Compound & Case & Method & Remark & Electron affinity (EA) [eV] \\
\hline
SnSiCS & two-dimensional (2D) nanosheet & r2SCAN meta-GGA & doubtful & 3.41 \\
GeInSbTe₄ & two-dimensional (2D) nanosheet & WC & doubtful & 5.08 \\